rev-vdW-DF2 run on Ge4STe3 in Pm, +1% uniaxial strain along [001] finished: longest distance from S to its first shell of neighbours = 2.585 Å, mean transverse strain = -0.042 %
PBE+D3(BJ) run on PbHg2I6 in R3m, #160 finished: electron effective mass = 0.48 m_e
DFT-r2SCAN run on scandium orthotantalate in P2_1, #4 (remark: doubtful) finished: hole mass (harmonic mean over directions) = 3.305 m_e
revPBE run on Ba3GeSe4 in Pm-3m, #221 finished: bulk modulus = 34 GPa